DFT results

We ran HSE06 on r2SCAN geometries on a Ga atom (bonded to 4 O at 1.81 to 1.88 Å) in low-density a-InGaZnO₄ (ρ = 4.75 g/cm³) (defect-free quenched configuration #8) (remark: such values missed their lab check; a learned potential made the glass) and found that its NQCC C_Q for Ga-71 is 19.8 MHz.